diamond-cubic Ge [Fd$\bar{3}$m, no. 227], vacancy neighboring a H interstitial defect, defect charge -3, lattice constants taken from experiment by r²SCAN (remark: such values missed their lab check; one k-point can split like atoms by about 0.3 eV) => Ge 2p binding energy shift relative to defect-free bulk in the initial-state approximation (single atom 2.1 Å from the defect centre) -0.88 eV, Ge 2p binding energy shift relative to defect-free bulk in the initial-state approximation (single atom 2.2 Å from the defect centre) -1.05 eV, initial-state Ge 2p BE shift vs. the perfect crystal (avg. of 2 atoms, 2.3 Å from defect center) -1.16 eV, initial-state Ge 2p BE shift vs. the perfect crystal (avg. of 3 atoms, 3.6 Å from defect center) -0.53 eV, initial-state Ge 2p BE shift vs. the perfect crystal (avg. of 6 atoms, 3.9 Å from defect center) -0.72 eV, Ge 2p binding energy shift relative to defect-free bulk in the initial-state approximation (single atom 4.3 Å from the defect centre) -0.74 eV
zinc blende Si$_{0.5}$Ge$_{0.5}$ [F$\bar{4}$3m, no. 216], B substitutional on Si neighboring an O interstitial defect, -1 charge state in the ordered alloy by r²SCAN (remark: such values missed their lab check; one k-point can split like atoms by about 0.3 eV) => Ge 2p binding energy shift relative to defect-free bulk in the initial-state approximation (single atom 3.4 Å from the defect centre) -0.31 eV, initial-state Ge 2p BE shift vs. the perfect crystal (avg. of 2 atoms, 3.7 Å from defect center) -0.44 eV, initial-state Ge 2p BE shift vs. the perfect crystal (avg. of 2 atoms, 4.5 Å from defect center) -0.35 eV, Ge 2p binding energy shift relative to defect-free bulk in the initial-state approximation (single atom 4.6 Å from the defect centre) -0.46 eV, Ge 2p binding energy shift relative to defect-free bulk in the initial-state approximation (single atom 4.7 Å from the defect centre) -0.10 eV, Si 2p binding energy shift relative to defect-free bulk in the initial-state approximation (single atom 5.0 Å from the defect centre) -0.26 eV